- Y2Ni4Ga3Al (P-4m2): r²SCAN average QTAIM atomic volume of Y 15.2 Å3, average QTAIM atomic volume of Ni 17.7 Å3, average QTAIM atomic volume of Ga 16.7 Å3, average QTAIM atomic volume of Al 9.2 Å3
- Cs2Nb4O11 (Imma): r²SCAN average QTAIM atomic volume of Cs 37.5 Å3, average QTAIM atomic volume of Nb 9.4 Å3, average QTAIM atomic volume of O 15.3 Å3
- tetragonal K₂Ac₂Zr₃O₁₀ (I4/mmm, #139): r²SCAN average QTAIM atomic volume of K 20.6 Å3, average QTAIM atomic volume of Ac 21.2 Å3, average QTAIM atomic volume of Zr 10.1 Å3, average QTAIM atomic volume of O 15.1 Å3
- tetragonal La₂MnPd₄Ge₃ (P4̄m2, #115): r²SCAN average QTAIM atomic volume of La 21.8 Å3, average QTAIM atomic volume of Mn 13.9 Å3, average QTAIM atomic volume of Pd 20.9 Å3, average QTAIM atomic volume of Ge 18.2 Å3
- KGeH2 (P1): r²SCAN average QTAIM atomic volume of K 23.0 Å3, average QTAIM atomic volume of Ge 32.0 Å3, average QTAIM atomic volume of H 11.7 Å3
- hexagonal Ca₃NiIn₃Si₂ (P6̄2m, #189): r²SCAN average QTAIM atomic volume of Ca 14.0 Å3, average QTAIM atomic volume of Ni 20.2 Å3, average QTAIM atomic volume of In 25.1 Å3, average QTAIM atomic volume of Si 30.1 Å3
- BeAs2 (C2/c): r²SCAN average QTAIM atomic volume of Be 2.6 Å3, average QTAIM atomic volume of As 27.0 Å3
- tetragonal Sc₅PdZn₄ (P4/mmm, #123): r²SCAN average QTAIM atomic volume of Sc 12.0 Å3, average QTAIM atomic volume of Pd 26.0 Å3, average QTAIM atomic volume of Zn 24.4 Å3
- rhombohedral NaTl₂AgF₆ (R3, #146): r²SCAN average QTAIM atomic volume of Na 8.4 Å3, average QTAIM atomic volume of Tl 22.4 Å3, average QTAIM atomic volume of Ag 20.3 Å3, average QTAIM atomic volume of F 16.0 Å3
- ScPd6Sb2 (C2/m): r²SCAN average QTAIM atomic volume of Sc 10.2 Å3, average QTAIM atomic volume of Pd 17.2 Å3, average QTAIM atomic volume of Sb 19.0 Å3
- monoclinic Pt₈Zn₂Al (C2/m, #12): r²SCAN average QTAIM atomic volume of Pt 17.2 Å3, average QTAIM atomic volume of Zn 10.0 Å3, average QTAIM atomic volume of Al 5.1 Å3
- monoclinic CaAuSi₂ (P2₁/m, #11): r²SCAN average QTAIM atomic volume of Ca 13.6 Å3, average QTAIM atomic volume of Au 25.5 Å3, average QTAIM atomic volume of Si 19.6 Å3
- cubic Rb₂Mn₂(SO₄)₃ (P2₁3, #198): r2SCAN+U average QTAIM atomic volume of Rb 25.2 Å3, average QTAIM atomic volume of Mn 10.0 Å3, average QTAIM atomic volume of S 3.4 Å3, average QTAIM atomic volume of O 15.6 Å3
- cubic GdAg₆O₈Cl (Fm3̄m, #225): r²SCAN average QTAIM atomic volume of Ag 17.0 Å3, average QTAIM atomic volume of Gd 14.1 Å3, average QTAIM atomic volume of Cl 32.8 Å3, average QTAIM atomic volume of O 12.0 Å3
- triclinic C₁₃H₁₄N₂O₃ (P1̄, #2): r2SCAN+rVV10 average QTAIM atomic volume of C 9.1 Å3, average QTAIM atomic volume of H 6.1 Å3, average QTAIM atomic volume of O 15.1 Å3, average QTAIM atomic volume of N 17.6 Å3
- rhombohedral YRh₄In₃ (R3̄m, #166): r²SCAN average QTAIM atomic volume of Y 13.2 Å3, average QTAIM atomic volume of Rh 19.2 Å3, average QTAIM atomic volume of In 15.9 Å3
- triclinic LaTi₁₁O₂₀ (P1̄, #2): r2SCAN+U average QTAIM atomic volume of La 20.0 Å3, average QTAIM atomic volume of Ti 7.6 Å3, average QTAIM atomic volume of O 12.6 Å3
- Cs3UF8 (P63mc): r2SCAN+U average QTAIM atomic volume of Cs 35.3 Å3, average QTAIM atomic volume of U 15.1 Å3, average QTAIM atomic volume of F 16.8 Å3
- monoclinic LaSi₅ (C2/m, #12): r²SCAN average QTAIM atomic volume of La 22.2 Å3, average QTAIM atomic volume of Si 20.7 Å3
- Cu2RhGa (F-43m): r²SCAN average QTAIM atomic volume of Cu 11.3 Å3, average QTAIM atomic volume of Rh 16.4 Å3, average QTAIM atomic volume of Ga 11.7 Å3
- La2PdAu3As4 (P-4m2): r²SCAN average QTAIM atomic volume of La 22.7 Å3, average QTAIM atomic volume of Pd 19.7 Å3, average QTAIM atomic volume of Au 22.5 Å3, average QTAIM atomic volume of As 20.2 Å3
- monoclinic AuSb₂S₂ (P2₁/m, #11): r2SCAN+rVV10 average QTAIM atomic volume of Au 28.8 Å3, average QTAIM atomic volume of Sb 22.7 Å3, average QTAIM atomic volume of S 27.2 Å3
- monoclinic Ni₂Rh₂IrPt₂ (C2/m, #12): r²SCAN average QTAIM atomic volume of Ni 10.2 Å3, average QTAIM atomic volume of Rh 13.7 Å3, average QTAIM atomic volume of Ir 15.7 Å3, average QTAIM atomic volume of Pt 15.8 Å3
- monoclinic MnV₅I₁₂ (C2/m, #12): r2SCAN+U+rVV10 average QTAIM atomic volume of Mn 13.5 Å3, average QTAIM atomic volume of V 13.3 Å3, average QTAIM atomic volume of I 42.6 Å3